First-principles data

Formula; Case; Functional; Remark; Reaction energy (to the separated products) [eV]; Reaction energy (to the adsorbed products, before desorption) [eV]; Desorption energy of the gaseous product [eV]
α-Al2O3(0001), hydroxylated, 15.3 bridging OH groups/nm²; "reaction O-H* + O-GaMe2* → (O)2GaMe* + CH4 (later ligand exchange; following O-H* + GaMe3 → O-GaMe2* + CH4; the grafted Ga is bonded to one O and one OH of the surface), periodic surface cell, 1.37 nm²"; rev-vdW-DF2//r2SCAN+rVV10; not checked against measurements; -0.45; -0.61; 0.16